r2SCAN on HSE06 geometries run on monoclinic ZrO2 (P21/c), F on O's site next to La on Zr's site, charge +1, spin 1/2, on the O site with 3 Zr at a mean 2.09 Å, about C1 symmetry, nucleus: Zr with 7 O at 2.03 to 2.47 Å, 2.06 Å from the atom with the most spin (remark: a lower, rearranged state exists; the isotropic part lacks core polarization; in a test radical the isotropic part was over 25% off the all-electron value) finished: b(⁹¹Zr) (axial hf coupling, A∥ = a + 2b) = 0.74 MHz